First-principles data

When O on Ge's site in diamond-cubic Ge [Fd-3m] (net spin 0 μB at charge 0 and 1 μB at charge -1) is calculated with HSE06 (remark: it has rearranged away from the named sites; such values missed their lab check), the emission linewidth at 0 K for electron capture by the 0 charge state is 0.08 eV and the full width at half maximum of the emission band at 0 K for hole capture at charge -1 is 0.08 eV.
We ran r2SCAN + Boltzmann transport with electron-phonon scattering on tetragonal WSi2 [I4/mmm] (remark: this method missed its lab check) and found that its a-axis phonon-limited resistivity at 295 K is 12.6 uOhm cm, its phonon-limited electrical resistivity along c at 295 K is 8.41 uOhm cm, its electron-phonon resistivity ρe-ph at 295 K (inverse of the orientationally averaged conductivity) is 10.8 uOhm cm and its carrier mean free path of the electrons at 295 K, as the ρλ product over the electron-phonon resistivity is 47.2 nm.